DFT results

Q: What does r2SCAN shifted to the HSE06 gap give for Nb₂Co₂AlBi (I-42d)?
A: The ordinary-ray index of refraction at a wavelength of 589 nm is 6.96 and the nc(589 nm) is 6.93.